DFT results

Crystal & Symmetry & Case & Method & Remark & Lowest optical phonon at the zone centre (negative if imaginary) [cm⁻¹] \\
\hline
ordered CdSe$_{0.5}$Te$_{0.5}$ & P$\bar{4}$m2 & +2% (001) biaxial strain & optB88-vdW & - & 30.89 \\
Ag$_4$Cu$_5$Sn$_2$Sb & Cm & - & PET-MAD-S 1.6 (machine-learned potential) & doubtful: it relaxed to a cell whose proportions differ from the given one's by over 8% & 22.74 \\
ZrMoSi4 & F222 & - & MACE-MPA-0 (machine-learned potential) & - & 139.9 \\
Pb$_2$SnTiO$_6$ & Amm2 & - & SevenNet-0 (machine-learned potential) & - & 29.69 \\
Cd$_2$ZnCl$_6$ & P$\bar{3}$m1 & - & PET-MAD-S 1.6+D3(BJ) (machine-learned potential) & - & 20.30 \\
CdBr$_2$ & - & two-dimensional (2D) nanosheet & PBE & - & 67.83 \\
elpasolite Cs2LiYCl6 & Fm-3m & - & AM05 & - & 38.95 \\
HfZr3O8 & P1 & - & MACE-MPA-0+D3(BJ) (machine-learned potential) & - & 93.34 \\
ordered In$_{0.5}$Al$_{0.5}$P$_{0.5}$Sb$_{0.5}$ & P$\bar{4}$m2 & with the lattice vectors of InAlAsSb & PBEsol & - & 47.07 \\
ordered Mg$_{0.5}$Cd$_{0.5}$S$_{0.5}$Te$_{0.5}$ & P3m1 & +3% (0001) biaxial strain & PW91 & - & 42.48 \\
B2NAs & P-6m2 & on the lattice of B2NP & LDA & - & -382.0 \\
ScSbSeTe$_2$ & R3m & - & LDA & - & 46.78 \\
cubic MoO$_3$ & - & - & r2SCAN & - & -460.6 \\
Na$_4$VO$_4$ & I$\bar{4}$ & - & PET-OMat-S (machine-learned potential) & - & 123.8 \\
Mg2PtLi & P63/mmc & - & PET-OMAD-S (machine-learned potential) & - & 63.97 \\
Mg$_6$S$_5$Te & P3m1 & - & PBEsol & - & 28.15 \\
Sr$_3$NBi & Pm$\bar{3}$m & - & PBEsol & - & 68.96 \\
δ′-NbN & P6$_3$/mmc & uniaxially strained by +0.8% along [0001] & PET-MAD-S 1.6 (machine-learned potential) & - & 175.4 \\
hexagonal MoP & - & shear strain of +2.25% between the [1$\bar{1}$00] and [11$\bar{2}$0] directions & PBE & - & 393.1 \\
ordered ZnS$_{0.5}$Se$_{0.5}$ & P3m1 & +4.5% (0001) biaxial strain, out-of-plane dimension fixed & PBEsol & - & 34.44 \\
cubic CaZrO$_3$ & - & - & r2SCAN & doubtful & -172.6 \\
naquite (FeSi) & - & uniaxially strained by +0.8% along [111] & PBEsol & - & 211.4 \\
PbSi2CGe2 & P3m1 & - & PET-MAD-S 1.6 (machine-learned potential) & - & 61.00 \\
Li2O & Fm-3m & -1% biaxial strain in the (111) plane & PET-MAD-S 1.6 (machine-learned potential) & - & 458.5 \\
Tc$_2$Al & I4/mmm & -2.25% [001] uniaxial strain, lateral dimensions fixed & PET-OMAD-S (machine-learned potential) & - & 274.2 \\
Sc$_4$InGaN$_6$ & Pm & - & MACE-MPA-0 (machine-learned potential) & - & 93.39 \\
Li$_2$ClF & P4/mmm & uniaxially strained by +1.5% along [100] & PET-OMAD-S (machine-learned potential) & - & -254.9 \\
R8 Ge & R$\bar{3}$ & - & GFN1-xTB (tight binding) & - & 63.22 \\
TiSiC$_2$ & P3m1 & - & MACE-MPA-0 (machine-learned potential) & - & 95.55 \\
CaN$_2$ & I4/mmm & - & PET-OMAD-S (machine-learned potential) & - & 283.6 \\
AgCuS & Cmcm & -3.6% (010) biaxial strain & PBE & - & 37.47 \\
ordered Ga$_{0.5}$Al$_{0.5}$N & P3m1 & -3% (0001) biaxial strain & PET-MAD-S 1.6 (machine-learned potential) & - & 184.9 \\